Computed values

URuB (uranium ruthenium boride) (Pnma, No. 62) by r2SCAN meta-GGA (remark: the magnetic order is undecided) -> maximum magnetic moment on an individual atom 1.41 μB, μ_0M_s 0.46 T, abs((N_↑ − N_↓)/(N_↑ + N_↓)) at EF 56 %, energy change from FM to the most stable non-FM ordering 1 meV per magnetic atom